orthorhombic ordered Mg₀.₂₅Zn₀.₇₅O (space group Amm2), (010) face, t_film = 7.8 Å
functional: DFT (PBEsol)
mean nearest-neighbour distance: 1.884 Å
film thickness measured between the outermost atomic centers: 6.872 Å
shortest interatomic contact: 1.838 Å

monoclinic ordered AlP₀.₂₅As₀.₂₅Sb₀.₅ (space group Cm), (010) face, t_film = 6.2 Å
functional: r2SCAN meta-GGA
mean nearest-neighbour distance: 2.454 Å
film thickness measured between the outermost atomic centers: 4.920 Å
shortest interatomic contact: 2.317 Å

tetragonal ThCo₂As₂ (thorium cobalt arsenide) (space group P4/nmm), (100) face, t_film = 4.1 Å
functional: DFT (PBEsol)
mean nearest-neighbour distance: 2.359 Å
film thickness measured between the outermost atomic centers: 3.182 Å
shortest interatomic contact: 2.317 Å

InCo (space group Pm-3m), (110) surface, 17.4 Å film
functional: DFT (PBEsol)
mean nearest-neighbour distance: 2.631 Å
film thickness measured between the outermost atomic centers: 15.61 Å
shortest interatomic contact: 2.549 Å

tetragonal LaPt₂GeSi (space group P4/nmm), (100) face, t_film = 6.5 Å
functional: DFT (PBE)
mean nearest-neighbour distance: 2.606 Å
film thickness measured between the outermost atomic centers: 4.575 Å
shortest interatomic contact: 2.390 Å

ordered Bi₃SbSe₅.₅S₀.₅, sheet
functional: DFT (PBEsol)
mean nearest-neighbour distance: 2.811 Å
vertical height h between the lowest and highest atoms: 6.989 Å
unit cell dimension a: 8.136 Å
b: 14.10 Å
average bond length from Se to its 3 closest atoms: 2.894 Å
average bond length from S to its 3 closest atoms: 2.702 Å

Al3AsSb2 (space group Imm2), (010) surface, 6.4 Å film
functional: r2SCAN meta-GGA
mean nearest-neighbour distance: 2.542 Å
film thickness measured between the outermost atomic centers: 4.757 Å
shortest interatomic contact: 2.473 Å

CuPt-ordered GaAs₀.₅Sb₀.₅, (112̄0) face, t_film = 6.2 Å
functional: DFT (PBEsol)
mean nearest-neighbour distance: 2.497 Å
film thickness measured between the outermost atomic centers: 4.870 Å
shortest interatomic contact: 2.428 Å